First-principles data

cubic Pd₁₃Te₃(100)/orthorhombic BaPd(010) | r2SCAN+rVV10 | work of separation 2.34 J/m² | shortest distance across 2.60 Å | contact potential 2.58 eV
tetragonal HfSiS(001)/tetragonal Ti₅Si₄(001) | r2SCAN+rVV10 | work of separation 1.35 J/m² | shortest distance across 2.35 Å | contact potential 1.10 eV